DFT results

compound & case & theory & remark & O K-edge absorption onset at a cross section of 0.25 Mb [eV] & O K-edge XAS centroid (528–548 eV) [eV] & position of the only O K-edge absorption peak [eV] \\
\hline
amorphous InGaZnO_x (In/Ga/Zn molar ratio 1/3/6) & O atom (neighbours Ga at 1.84 Å (which has 4 O), Ga at 1.90 Å (4 O), Zn at 2.12 Å (4 O)), undefected host, quenched structure no. 2, broadening width 1 eV, energies corrected to reproduce the experimental peak in ZnO & r2SCAN with a full core hole & such values missed their lab check; a learned potential made the glass & 532.54 & 538.38 & 534.6 \\